Relaxed structures from a DFT study of N on Si's site at the C core of the basal 90° Shockley partial in SiC (P63mc)

They can include metastable forms and reference structures, such as a clean host or a free molecule. Learned potentials proposed many of the starting structures, and made any amorphous part.

The defect in the dipole's cell (C448NSi447, charge -1), relaxed in r2SCAN:
896
Lattice="19.5304 -20.1947 -1.4829 17.7455 20.1947 1.5496 0 0 12.3107" pbc="T T T"
Si 6.956 -4.805 -0.054
C 7.056 -2.922 -0.132
Si 5.389 -2.201 -0.088
C 19.097 -17.969 -0.024
Si 20.894 -17.343 -0.019
C 15.686 -15.425 -0.011
C 20.978 -15.449 0.001
Si 17.46 -14.801 -0.002
Si 22.771 -14.825 0.009
C 17.497 -12.908 0.016
C 22.811 -12.919 0.03
Si 15.734 -12.275 0.015
Si 21.039 -12.286 0.026
Si 26.386 -12.323 0.049
C 10.427 -10.411 0.019
C 15.735 -10.397 0.03
C 21.051 -10.39 0.042
Si 13.962 -9.778 0.029
Si 19.272 -9.76 0.04
C 8.648 -7.941 -0.001
C 13.944 -7.902 0.044
Si 10.42 -7.342 0.03
C 31.815 -5.319 0.028
Si 28.181 -4.577 0.036
C 33.739 -2.812 -0.003
C 28.171 -2.602 0.002
Si 31.97 -2.151 -0.02
C 26.398 -10.401 0.054
Si 24.619 -9.75 0.052
C 19.252 -7.864 0.056
C 24.617 -7.832 0.065
C 29.973 -7.829 0.052
Si 15.697 -7.258 0.053
Si 21.023 -7.231 0.063
Si 26.4 -7.18 0.066
C 10.411 -5.495 0.051
C 15.649 -5.377 0.075
C 20.971 -5.339 0.083
C 26.385 -5.257 0.08
Si 12.135 -4.807 0.067
Si 17.394 -4.727 0.082
Si 22.739 -4.693 0.092
C 12.077 -2.926 0.108
C 17.282 -2.836 0.105
C 22.623 -2.799 0.121
Si 10.303 -2.368 0.099
Si 15.482 -2.219 0.109
Si 20.794 -2.186 0.113
Si 26.227 -2.075 0.13
C 15.255 -0.336 0.137
C 20.577 -0.302 0.131
Si 18.768 0.323 0.118
Si 13.41 0.264 0.163
N 7.146 0.358 0.194
Si 24.046 0.371 0.191
C 9.827 -0.538 0.329
C 25.842 -0.219 0.298
C 8.103 -0.377 1.035
C 29.621 -0.195 1.303
C 4.454 -2.847 1.448
Si 7.862 -2.306 1.403
C 2.911 -0.309 1.443
Si 4.72 0.326 1.438
Si 31.412 0.386 1.427
Si 18.241 -17.333 1.517
C 18.324 -15.441 1.535
Si 14.83 -14.776 1.531
Si 20.107 -14.811 1.543
Si 13.089 -12.269 1.549
Si 7.769 -7.325 1.528
C 7.78 -5.467 1.506
C 31.001 -2.76 1.532
Si 2.722 -2.204 1.461
Si 34.674 -2.185 1.53
Si 29.211 -2.052 1.501
C 34.88 -0.291 1.494
Si 36.685 0.334 1.511
C 4.892 2.208 1.476
C 31.584 2.275 1.5
Si 6.724 2.769 1.488
Si 33.358 2.882 1.516
Si 28.164 3.022 1.525
C 6.801 4.678 1.512
C 28.176 4.87 1.54
Si 29.946 5.453 1.539
C 12.203 9.769 1.548
Si 10.428 10.431 1.543
Si 15.776 10.406 1.549
C 15.803 12.31 1.53
C 21.107 12.296 1.534
Si 17.589 12.935 1.528
Si 22.881 12.909 1.532
Si 12.243 12.971 1.528
C 17.65 14.828 1.509
C 22.926 14.79 1.51
Si 14.103 15.484 1.505
Si 19.444 15.461 1.505
C 19.563 17.357 1.479
Si 17.819 17.999 1.478
C 23.643 -15.459 1.552
C 14.854 -12.894 1.55
C 20.149 -12.911 1.562
C 25.482 -12.941 1.584
Si 18.381 -12.282 1.559
Si 23.709 -12.293 1.575
C 13.086 -10.405 1.563
C 18.388 -10.394 1.575
C 23.723 -10.388 1.587
Si 11.312 -9.799 1.559
Si 16.613 -9.764 1.573
Si 21.941 -9.754 1.585
Si 27.29 -9.751 1.596
C 11.302 -7.939 1.567
C 16.59 -7.876 1.589
C 21.929 -7.85 1.6
C 27.297 -7.821 1.602
Si 13.054 -7.292 1.581
Si 18.353 -7.242 1.597
Si 23.708 -7.21 1.606
Si 29.081 -7.174 1.59
C 13.02 -5.421 1.602
C 18.299 -5.355 1.617
C 23.668 -5.31 1.625
C 29.095 -5.238 1.577
Si 9.535 -4.872 1.579
Si 14.752 -4.75 1.614
Si 20.056 -4.713 1.625
Si 30.927 -4.662 1.564
Si 25.447 -4.646 1.629
C 9.535 -3.024 1.63
C 14.651 -2.86 1.643
C 19.938 -2.82 1.648
Si 18.127 -2.201 1.644
C 10.487 2.068 1.636
C 15.934 2.2 1.635
C 21.248 2.231 1.639
C 26.428 2.391 1.636
Si 12.285 2.751 1.629
Si 17.695 2.836 1.629
Si 22.984 2.88 1.641
C 12.224 4.658 1.597
C 17.611 4.726 1.604
C 22.919 4.764 1.607
Si 8.611 5.265 1.561
Si 14.009 5.321 1.595
Si 19.375 5.367 1.602
Si 24.661 5.436 1.593
C 8.63 7.206 1.554
C 13.985 7.232 1.574
C 19.337 7.261 1.58
C 24.642 7.306 1.574
C 29.952 7.321 1.557
Si 12.195 7.85 1.565
Si 17.555 7.88 1.575
Si 22.868 7.902 1.576
Si 28.178 7.927 1.559
C 17.551 9.773 1.555
C 22.858 9.775 1.56
Si 21.092 10.408 1.554
Si 26.397 10.392 1.561
C 25.354 -2.746 1.666
Si 12.859 -2.259 1.651
Si 23.489 -2.156 1.665
C 12.545 -0.384 1.724
C 17.922 -0.316 1.658
C 23.22 -0.277 1.716
Si 16.101 0.306 1.663
Si 21.418 0.34 1.674
Si 10.64 0.169 1.813
Si 26.623 0.546 1.88
Si 7.453 0.253 2.75
Si 28.832 0.549 2.807
C 5.593 -0.337 2.925
Si 6.939 -4.823 3.031
C 7.01 -2.95 2.973
Si 5.332 -2.231 2.99
C 32.238 -0.263 2.981
Si 2.06 0.326 2.988
Si 34.037 0.349 3.029
C 7.657 2.132 2.997
C 2.222 2.219 3.006
C 29.006 2.395 3.042
Si 4.03 2.842 3.012
Si 30.765 2.944 3.047
C 14.979 14.841 3.048
C 20.299 14.82 3.047
Si 22.084 15.446 3.039
Si 16.784 15.467 3.044
C 16.9 17.365 3.021
C 19.095 -17.968 3.057
Si 20.891 -17.343 3.064
C 15.686 -15.425 3.067
C 20.976 -15.448 3.081
Si 17.46 -14.801 3.076
Si 22.769 -14.82 3.092
C 17.497 -12.908 3.094
C 22.81 -12.916 3.11
Si 15.734 -12.275 3.092
Si 21.039 -12.284 3.105
Si 26.386 -12.315 3.129
C 10.426 -10.411 3.095
C 15.735 -10.397 3.107
C 21.051 -10.389 3.12
C 26.398 -10.396 3.133
Si 13.962 -9.776 3.104
Si 19.271 -9.759 3.118
Si 24.619 -9.748 3.13
C 8.647 -7.938 3.073
C 13.943 -7.9 3.118
C 19.252 -7.863 3.133
C 24.616 -7.83 3.143
C 29.973 -7.828 3.13
Si 10.419 -7.339 3.099
Si 15.697 -7.257 3.129
Si 21.023 -7.23 3.141
Si 26.4 -7.18 3.144
C 10.409 -5.488 3.114
C 15.648 -5.376 3.149
C 31.815 -5.319 3.106
Si 12.139 -4.811 3.143
Si 28.182 -4.577 3.114
C 33.739 -2.812 3.075
C 28.172 -2.602 3.079
Si 31.971 -2.151 3.058
C 34.202 2.239 3.054
Si 9.529 2.688 3.132
C 9.519 4.623 3.117
C 14.929 4.706 3.14
C 20.273 4.74 3.146
C 25.543 4.835 3.133
C 30.809 4.817 3.073
Si 5.919 5.339 3.05
Si 11.311 5.287 3.127
Si 16.703 5.351 3.138
Si 22.028 5.386 3.141
Si 27.298 5.47 3.089
C 11.306 7.214 3.108
C 16.668 7.251 3.116
C 21.995 7.273 3.118
C 27.293 7.33 3.097
Si 9.526 7.857 3.093
Si 14.88 7.868 3.11
Si 20.218 7.889 3.115
Si 25.518 7.921 3.109
C 9.535 9.783 3.083
C 14.881 9.77 3.091
C 20.209 9.774 3.096
C 25.511 9.781 3.101
Si 13.103 10.411 3.084
Si 18.439 10.408 3.09
Si 23.739 10.399 3.095
C 13.127 12.325 3.069
C 18.462 12.305 3.07
C 23.743 12.274 3.076
Si 14.922 12.943 3.066
Si 20.241 12.93 3.068
C 20.971 -5.339 3.16
C 26.386 -5.257 3.158
Si 17.394 -4.727 3.158
Si 22.74 -4.693 3.169
C 12.082 -2.932 3.184
C 17.28 -2.835 3.179
C 22.624 -2.799 3.198
Si 10.317 -2.391 3.201
Si 15.48 -2.219 3.182
Si 20.795 -2.186 3.189
Si 26.227 -2.075 3.208
C 15.248 -0.335 3.205
C 20.579 -0.302 3.208
Si 13.406 0.27 3.238
Si 18.77 0.323 3.194
C 13.236 2.165 3.178
C 18.604 2.216 3.172
C 23.865 2.262 3.186
Si 15.01 2.812 3.168
Si 20.354 2.853 3.172
Si 25.567 2.973 3.173
Si 24.046 0.371 3.269
C 25.842 -0.219 3.376
C 9.882 -0.562 3.469
C 8.305 -0.546 4.138
C 29.622 -0.195 4.382
C 4.439 -2.866 4.537
Si 7.893 -2.372 4.503
Si 2.717 -2.207 4.543
C 2.921 -0.311 4.516
Si 4.747 0.305 4.48
Si 31.412 0.386 4.506
C 4.921 2.197 4.534
Si 6.763 2.784 4.539
C 17.999 19.894 4.537
Si 18.24 -17.333 4.596
C 23.65 -15.466 4.626
C 18.324 -15.441 4.613
Si 14.83 -14.776 4.608
Si 20.106 -14.811 4.622
C 14.854 -12.894 4.627
C 20.148 -12.912 4.64
Si 13.089 -12.269 4.626
Si 18.381 -12.282 4.637
C 13.086 -10.404 4.639
Si 11.311 -9.799 4.635
Si 16.613 -9.764 4.65
C 11.301 -7.938 4.639
Si 7.768 -7.333 4.607
C 7.78 -5.478 4.586
Si 30.927 -4.662 4.643
C 31.002 -2.76 4.61
Si 34.674 -2.185 4.609
Si 29.211 -2.052 4.579
C 34.879 -0.291 4.576
Si 36.682 0.334 4.594
C 31.584 2.275 4.578
Si 33.358 2.881 4.595
Si 28.164 3.022 4.602
C 6.809 4.689 4.586
C 28.176 4.87 4.617
Si 8.621 5.284 4.64
Si 29.945 5.453 4.616
C 8.632 7.219 4.633
C 29.951 7.322 4.635
Si 12.2 7.859 4.644
Si 28.177 7.927 4.636
C 12.205 9.775 4.627
C 17.55 9.773 4.632
C 22.857 9.775 4.636
Si 10.428 10.434 4.621
Si 15.776 10.406 4.627
Si 21.09 10.406 4.631
Si 26.396 10.393 4.637
C 15.802 12.31 4.608
C 21.103 12.292 4.611
Si 17.588 12.935 4.606
Si 22.875 12.904 4.61
Si 12.243 12.972 4.606
C 17.649 14.828 4.586
C 22.913 14.78 4.587
Si 14.103 15.484 4.583
Si 19.443 15.459 4.583
C 19.561 17.355 4.557
Si 17.816 17.998 4.557
C 25.484 -12.942 4.663
Si 23.71 -12.293 4.654
C 18.388 -10.394 4.652
C 23.724 -10.388 4.665
Si 21.942 -9.754 4.663
Si 27.29 -9.751 4.675
C 16.59 -7.876 4.665
C 21.929 -7.85 4.678
C 27.296 -7.821 4.681
Si 13.055 -7.295 4.657
Si 18.353 -7.242 4.674
Si 23.708 -7.21 4.684
Si 29.081 -7.174 4.668
C 13.023 -5.425 4.678
C 18.299 -5.356 4.693
C 23.668 -5.31 4.703
C 29.095 -5.238 4.655
Si 9.545 -4.903 4.66
Si 14.755 -4.752 4.691
Si 20.056 -4.713 4.702
Si 25.447 -4.646 4.707
C 9.562 -3.076 4.712
C 14.657 -2.861 4.718
C 19.939 -2.821 4.724
C 25.354 -2.746 4.744
Si 12.87 -2.262 4.732
Si 18.129 -2.201 4.719
Si 23.488 -2.156 4.742
C 17.922 -0.316 4.731
Si 16.105 0.307 4.735
C 10.503 2.086 4.706
C 15.935 2.201 4.711
C 21.247 2.232 4.717
C 26.428 2.391 4.714
Si 12.297 2.762 4.707
Si 17.696 2.837 4.707
Si 22.984 2.88 4.719
C 12.232 4.669 4.674
C 17.611 4.727 4.682
C 22.919 4.764 4.684
Si 14.015 5.327 4.674
Si 19.375 5.367 4.679
Si 24.661 5.436 4.671
C 13.989 7.237 4.652
C 19.338 7.261 4.657
C 24.641 7.306 4.651
Si 17.556 7.88 4.652
Si 22.868 7.902 4.653
C 12.578 -0.381 4.806
C 23.22 -0.277 4.793
Si 21.418 0.34 4.752
Si 10.701 0.182 4.914
Si 26.622 0.546 4.958
Si 7.497 0.22 5.798
Si 28.832 0.549 5.884
C 5.623 -0.349 5.976
C 7.678 2.118 6.049
C 19.1 -17.969 6.134
Si 20.898 -17.345 6.139
C 15.685 -15.424 6.145
Si 6.944 -4.832 6.117
C 7.026 -2.962 6.065
Si 5.348 -2.244 6.062
Si 31.971 -2.151 6.136
C 32.238 -0.263 6.06
Si 2.078 0.325 6.065
Si 34.038 0.349 6.109
C 2.234 2.217 6.08
C 34.201 2.239 6.133
C 29.006 2.395 6.12
Si 4.049 2.83 6.08
Si 30.765 2.944 6.124
Si 5.925 5.336 6.127
C 13.128 12.327 6.148
C 18.46 12.303 6.148
Si 14.922 12.944 6.144
Si 20.238 12.926 6.147
C 14.979 14.841 6.126
C 20.294 14.814 6.126
Si 22.077 15.435 6.122
Si 16.784 15.467 6.123
C 16.9 17.365 6.101
C 20.98 -15.45 6.158
Si 17.459 -14.801 6.153
Si 22.775 -14.827 6.167
C 17.497 -12.908 6.172
C 22.813 -12.921 6.187
Si 15.734 -12.275 6.17
Si 21.04 -12.286 6.183
Si 26.387 -12.323 6.21
C 10.428 -10.412 6.172
C 15.736 -10.397 6.185
C 21.052 -10.391 6.197
C 26.398 -10.401 6.212
Si 13.962 -9.779 6.181
Si 19.272 -9.76 6.195
Si 24.62 -9.75 6.208
C 8.648 -7.944 6.152
C 13.944 -7.904 6.193
C 19.252 -7.864 6.211
C 24.617 -7.832 6.22
C 29.974 -7.828 6.208
Si 10.421 -7.35 6.18
Si 15.697 -7.259 6.205
Si 21.023 -7.231 6.219
Si 26.4 -7.18 6.223
C 10.416 -5.505 6.195
C 15.651 -5.378 6.225
C 20.971 -5.339 6.238
C 26.385 -5.257 6.236
C 31.815 -5.319 6.184
Si 12.145 -4.82 6.221
Si 17.396 -4.728 6.234
Si 22.739 -4.693 6.247
Si 28.181 -4.577 6.192
C 33.74 -2.812 6.154
C 28.171 -2.602 6.157
Si 9.545 2.684 6.208
Si 15.014 2.814 6.247
C 9.524 4.625 6.192
C 14.932 4.708 6.218
C 20.273 4.74 6.224
C 25.543 4.835 6.211
C 30.809 4.817 6.15
Si 11.316 5.29 6.205
Si 16.705 5.352 6.216
Si 22.027 5.386 6.219
Si 27.298 5.47 6.166
C 11.308 7.217 6.185
C 16.669 7.252 6.194
C 21.995 7.272 6.196
C 27.293 7.33 6.174
Si 9.528 7.861 6.173
Si 14.881 7.87 6.189
Si 20.218 7.888 6.193
Si 25.518 7.92 6.186
C 9.536 9.786 6.162
C 14.881 9.771 6.169
C 20.208 9.772 6.174
C 25.511 9.78 6.177
Si 13.104 10.413 6.164
Si 18.438 10.407 6.168
Si 23.738 10.397 6.173
C 23.741 12.27 6.154
C 12.097 -2.941 6.26
C 17.287 -2.837 6.255
C 22.623 -2.799 6.276
Si 10.333 -2.403 6.276
Si 15.491 -2.221 6.258
Si 20.794 -2.186 6.267
Si 26.226 -2.075 6.286
C 15.268 -0.336 6.28
C 20.577 -0.303 6.285
Si 13.44 0.27 6.317
Si 18.768 0.323 6.271
Si 24.046 0.371 6.347
C 13.244 2.166 6.256
C 18.603 2.216 6.25
C 23.865 2.262 6.264
Si 20.353 2.853 6.25
Si 25.567 2.973 6.25
C 9.929 -0.568 6.528
C 25.841 -0.219 6.453
C 8.353 -0.538 7.182
C 29.621 -0.195 7.459
C 4.449 -2.863 7.614
Si 7.917 -2.355 7.6
Si 2.728 -2.207 7.62
C 2.95 -0.312 7.594
Si 4.792 0.296 7.557
Si 31.411 0.386 7.583
C 4.936 2.188 7.605
Si 6.778 2.766 7.607
C 19.559 17.355 7.638
Si 17.817 17.998 7.637
C 18.009 19.894 7.617
Si 18.242 -17.332 7.672
C 23.653 -15.475 7.702
C 18.324 -15.44 7.69
Si 14.83 -14.776 7.686
Si 20.107 -14.811 7.697
C 25.489 -12.963 7.745
C 14.855 -12.894 7.705
C 20.148 -12.912 7.717
Si 13.089 -12.27 7.704
Si 18.381 -12.282 7.714
Si 23.714 -12.303 7.731
C 13.087 -10.406 7.718
C 18.388 -10.394 7.73
C 23.727 -10.394 7.743
Si 11.312 -9.803 7.713
Si 16.612 -9.764 7.728
Si 21.943 -9.757 7.74
C 11.304 -7.945 7.719
C 16.589 -7.876 7.744
Si 7.769 -7.338 7.687
Si 13.057 -7.301 7.734
Si 29.081 -7.174 7.746
C 7.785 -5.488 7.667
C 29.095 -5.238 7.733
Si 9.548 -4.911 7.736
Si 30.927 -4.662 7.72
C 31.001 -2.76 7.688
Si 34.676 -2.185 7.688
Si 29.21 -2.052 7.656
C 34.885 -0.291 7.654
Si 36.693 0.334 7.673
C 31.583 2.275 7.656
Si 33.357 2.882 7.673
Si 28.164 3.023 7.68
C 6.816 4.676 7.658
C 28.176 4.871 7.695
Si 8.624 5.28 7.717
Si 24.661 5.436 7.748
Si 29.945 5.453 7.694
C 8.634 7.215 7.71
C 13.989 7.236 7.73
C 19.338 7.26 7.735
C 24.642 7.306 7.729
C 29.952 7.322 7.712
Si 12.2 7.858 7.723
Si 17.556 7.88 7.731
Si 22.868 7.901 7.731
Si 28.178 7.927 7.714
C 12.205 9.774 7.706
C 17.55 9.772 7.711
C 22.857 9.773 7.714
Si 10.428 10.433 7.701
Si 15.776 10.406 7.706
Si 21.09 10.404 7.71
Si 26.396 10.389 7.715
C 15.802 12.309 7.686
C 21.103 12.29 7.689
Si 17.587 12.934 7.684
Si 22.876 12.9 7.689
Si 12.243 12.971 7.685
C 17.649 14.827 7.665
C 22.915 14.775 7.667
Si 14.103 15.484 7.662
Si 19.442 15.458 7.662
Si 27.291 -9.753 7.753
C 21.93 -7.852 7.755
C 27.297 -7.822 7.758
Si 18.352 -7.243 7.752
Si 23.708 -7.211 7.762
C 13.031 -5.436 7.752
C 18.298 -5.356 7.772
C 23.667 -5.311 7.78
Si 14.76 -4.756 7.768
Si 20.056 -4.714 7.78
Si 25.447 -4.646 7.785
C 9.576 -3.088 7.785
C 14.674 -2.867 7.792
C 19.938 -2.821 7.803
C 25.353 -2.746 7.822
Si 12.891 -2.272 7.807
Si 18.128 -2.202 7.799
Si 23.488 -2.156 7.82
C 17.924 -0.317 7.811
Si 16.107 0.305 7.818
Si 21.417 0.34 7.83
C 10.511 2.071 7.782
C 15.935 2.199 7.791
C 21.247 2.231 7.795
C 26.428 2.391 7.792
Si 12.297 2.758 7.785
Si 17.695 2.836 7.786
Si 22.984 2.88 7.796
C 12.234 4.667 7.751
C 17.611 4.726 7.761
C 22.919 4.764 7.762
Si 14.014 5.325 7.752
Si 19.375 5.367 7.758
C 12.62 -0.39 7.871
C 23.219 -0.278 7.871
Si 10.763 0.15 7.974
Si 26.622 0.546 8.035
Si 7.576 0.21 8.906
Si 28.831 0.549 8.962
C 7.025 -2.975 9.139
Si 5.367 -2.24 9.14
C 5.677 -0.35 9.068
C 32.238 -0.263 9.136
Si 2.104 0.323 9.146
C 7.682 2.108 9.128
Si 4.053 2.823 9.149
C 19.099 -17.968 9.208
Si 20.898 -17.344 9.212
C 15.686 -15.424 9.222
C 20.979 -15.45 9.233
Si 17.46 -14.801 9.231
Si 22.773 -14.829 9.241
C 17.497 -12.908 9.249
Si 15.734 -12.275 9.248
C 8.649 -7.945 9.232
Si 6.946 -4.83 9.193
C 33.739 -2.812 9.231
C 28.171 -2.602 9.235
Si 31.97 -2.151 9.213
Si 34.037 0.349 9.184
C 2.239 2.215 9.155
C 34.202 2.24 9.21
C 29.006 2.396 9.198
Si 30.764 2.944 9.202
C 30.809 4.817 9.228
Si 5.935 5.303 9.211
Si 27.298 5.47 9.244
C 9.535 9.781 9.24
C 14.881 9.769 9.248
Si 13.103 10.411 9.243
Si 18.439 10.407 9.246
C 13.128 12.325 9.226
C 18.461 12.303 9.226
C 23.741 12.268 9.233
Si 14.922 12.943 9.222
Si 20.239 12.927 9.225
C 14.98 14.841 9.204
C 20.296 14.815 9.204
Si 22.082 15.436 9.201
Si 16.785 15.467 9.201
C 16.902 17.365 9.181
C 22.811 -12.923 9.263
Si 21.04 -12.287 9.259
Si 26.389 -12.327 9.285
C 10.428 -10.412 9.251
C 15.735 -10.397 9.263
C 21.052 -10.391 9.275
C 26.399 -10.403 9.288
Si 13.962 -9.778 9.261
Si 19.272 -9.76 9.273
Si 24.62 -9.752 9.285
C 13.942 -7.902 9.275
C 19.252 -7.864 9.289
C 24.617 -7.833 9.298
C 29.974 -7.83 9.286
Si 10.423 -7.351 9.258
Si 15.696 -7.259 9.285
Si 21.023 -7.231 9.296
Si 26.4 -7.181 9.3
C 10.424 -5.51 9.273
C 15.649 -5.378 9.306
C 20.971 -5.34 9.316
C 26.385 -5.258 9.313
C 31.815 -5.319 9.262
Si 12.159 -4.833 9.298
Si 17.394 -4.728 9.314
Si 22.739 -4.693 9.325
Si 28.181 -4.577 9.27
C 12.139 -2.972 9.332
C 17.285 -2.837 9.336
Si 10.387 -2.439 9.332
Si 15.487 -2.222 9.341
Si 20.794 -2.187 9.346
C 13.238 2.16 9.336
C 18.602 2.215 9.329
C 23.865 2.262 9.342
Si 9.536 2.675 9.279
Si 15.008 2.81 9.326
Si 20.353 2.853 9.329
Si 25.567 2.973 9.328
C 9.523 4.617 9.266
C 14.929 4.705 9.297
C 20.273 4.74 9.302
C 25.543 4.835 9.289
Si 11.312 5.283 9.282
Si 16.702 5.35 9.295
Si 22.027 5.386 9.297
C 11.307 7.211 9.262
C 16.668 7.251 9.273
C 21.995 7.272 9.274
C 27.293 7.33 9.252
Si 9.526 7.852 9.252
Si 14.88 7.867 9.268
Si 20.218 7.888 9.271
Si 25.518 7.919 9.264
C 20.208 9.772 9.252
C 25.511 9.779 9.256
Si 23.738 10.396 9.251
C 22.623 -2.799 9.354
Si 26.226 -2.075 9.364
C 15.266 -0.338 9.364
C 20.577 -0.303 9.364
Si 13.429 0.264 9.407
Si 18.768 0.322 9.351
Si 24.046 0.371 9.424
C 10.051 -0.639 9.521
C 25.841 -0.219 9.531
C 8.567 -0.648 10.064
C 29.621 -0.195 10.537
Si 7.976 -2.288 10.613
Si 4.841 0.306 10.639
Si 18.242 -17.332 10.748
C 7.789 -5.482 10.743
C 4.464 -2.84 10.699
Si 2.736 -2.203 10.701
Si 29.21 -2.052 10.734
C 2.982 -0.312 10.689
C 34.883 -0.291 10.728
Si 36.689 0.335 10.745
Si 31.411 0.386 10.66
C 4.923 2.184 10.68
C 31.583 2.275 10.733
Si 6.766 2.673 10.701
Si 33.357 2.882 10.749
C 17.651 14.828 10.743
C 22.915 14.775 10.747
Si 14.103 15.484 10.739
Si 19.446 15.461 10.74
C 19.569 17.358 10.717
Si 17.824 17.998 10.715
C 18.026 19.894 10.696
C 23.649 -15.47 10.777
C 18.324 -15.441 10.767
Si 14.83 -14.776 10.764
Si 20.107 -14.811 10.774
C 25.485 -12.955 10.814
C 14.855 -12.894 10.783
C 20.148 -12.912 10.794
Si 13.089 -12.269 10.782
Si 18.381 -12.282 10.792
Si 23.712 -12.299 10.806
C 13.086 -10.405 10.796
C 18.388 -10.394 10.808
C 23.725 -10.392 10.82
Si 11.311 -9.8 10.794
Si 16.612 -9.764 10.806
Si 21.943 -9.756 10.818
Si 27.291 -9.754 10.829
C 11.302 -7.941 10.802
C 16.59 -7.876 10.822
C 21.929 -7.851 10.833
C 27.297 -7.822 10.835
Si 7.771 -7.333 10.764
Si 13.055 -7.298 10.818
Si 18.352 -7.242 10.83
Si 23.708 -7.211 10.839
Si 29.081 -7.175 10.823
C 13.025 -5.431 10.843
C 29.094 -5.238 10.81
Si 9.555 -4.904 10.811
Si 14.755 -4.753 10.85
Si 30.927 -4.662 10.798
C 31.001 -2.76 10.765
Si 34.675 -2.185 10.763
Si 28.164 3.023 10.758
C 6.823 4.619 10.76
C 12.222 4.652 10.83
C 17.61 4.725 10.838
C 22.919 4.764 10.84
C 28.176 4.871 10.773
Si 8.617 5.25 10.796
Si 14.007 5.318 10.831
Si 19.375 5.367 10.836
Si 24.661 5.436 10.826
Si 29.946 5.453 10.772
C 8.631 7.198 10.79
C 13.985 7.231 10.809
C 19.338 7.26 10.813
C 24.642 7.306 10.807
C 29.952 7.321 10.79
Si 12.196 7.849 10.802
Si 17.555 7.88 10.809
Si 22.868 7.901 10.809
Si 28.178 7.926 10.792
C 12.204 9.769 10.785
C 17.551 9.772 10.789
C 22.857 9.773 10.793
Si 10.428 10.43 10.778
Si 15.776 10.406 10.783
Si 21.09 10.405 10.787
Si 26.397 10.389 10.794
C 15.803 12.31 10.764
C 21.103 12.29 10.767
Si 17.589 12.935 10.762
Si 22.875 12.902 10.768
Si 12.243 12.971 10.762
C 18.298 -5.356 10.85
C 23.667 -5.311 10.858
Si 20.055 -4.714 10.858
Si 25.447 -4.646 10.862
C 9.6 -3.094 10.85
C 14.662 -2.865 10.879
C 19.938 -2.821 10.881
C 25.353 -2.746 10.899
Si 12.874 -2.259 10.888
Si 18.127 -2.202 10.878
Si 23.488 -2.156 10.898
C 17.922 -0.317 10.891
C 23.219 -0.277 10.949
Si 16.102 0.304 10.899
Si 21.417 0.34 10.908
C 10.474 2.058 10.853
C 15.933 2.198 10.87
C 21.247 2.231 10.873
C 26.428 2.391 10.869
Si 12.278 2.74 10.863
Si 17.694 2.835 10.864
Si 22.984 2.88 10.874
C 12.589 -0.385 10.961
Si 10.625 0.154 11.031
Si 26.622 0.546 11.113
Si 28.832 0.549 12.039
C 32.238 -0.263 12.213
C 5.707 -0.244 12.235
Si 2.081 0.327 12.213
C 2.232 2.217 12.231
Si 4.044 2.828 12.232
Si 34.037 0.349 12.26
C 7.529 1.909 12.3
C 34.202 2.24 12.286
C 29.006 2.396 12.275
Si 30.765 2.944 12.28
C 30.809 4.817 12.306
Si 5.926 5.317 12.279
Si 27.298 5.47 12.322
C 11.297 7.195 12.341
C 27.293 7.33 12.33
Si 9.523 7.849 12.327
Si 14.879 7.866 12.344
Si 20.218 7.888 12.349
Si 25.518 7.92 12.342
C 9.534 9.779 12.316
C 14.881 9.769 12.325
C 20.209 9.773 12.33
C 25.511 9.78 12.334
Si 13.103 10.41 12.319
Si 18.44 10.408 12.324
Si 23.739 10.398 12.329
C 13.128 12.325 12.303
C 18.463 12.305 12.304
C 23.743 12.27 12.31
Si 14.922 12.943 12.3
Si 20.242 12.93 12.302
C 14.979 14.841 12.281
C 20.302 14.821 12.282
Si 22.089 15.448 12.279
Si 16.784 15.467 12.278
C 16.901 17.365 12.255
C 13.232 2.16 12.414
C 18.603 2.216 12.406
C 23.865 2.262 12.419
Si 9.492 2.575 12.371
Si 15.005 2.808 12.403
Si 20.353 2.853 12.406
Si 25.567 2.973 12.406
C 9.485 4.561 12.351
C 14.928 4.703 12.374
C 20.273 4.74 12.379
C 25.543 4.835 12.366
Si 11.294 5.256 12.36
Si 16.701 5.35 12.372
Si 22.028 5.386 12.375
C 16.667 7.25 12.35
C 21.995 7.272 12.352
C 18.011 19.895 13.765
